| Formula | System | Method | Remark | Solute binding energy at the most stable site relative to an interstitial site in bulk Ir, negative if bound [eV] |
|---|---|---|---|---|
| H at the Σ5 (210)[001] symmetric tilt grain boundary in fcc Ir | one solute atom per 0.83 nm² | r2SCAN | this method missed its lab check | -0.90 |